A surface Zn atom (bonded to 3 O, and to O of the adsorbate; 0.1 Å above the adsorbate-free surface's top heavy atom) beside reacted MoO2Cl2 (split into ClMoO2 (on O and Zn) and Cl (on Zn)) on bare wurtzite ZnO(10-10) (coverage 0.75 per nm²) was studied in HSE06 ΔSCF on r2SCAN+rVV10 geometries (remark: its lab check passed, but had no case like this; other products may be lower), where its Zn 2p3/2 BE shift from the substrate signal equals 0.42 eV.